DFT results

[r2SCAN0] CsRb2Au3SbAs (Cm) (remark: doubtful: it includes the strain energy of another functional's geometry): mixing energy relative to CsRb2Au3Sb2 and CsRb2Au3As2 in the R-3m structure = 1.029 meV atom⁻¹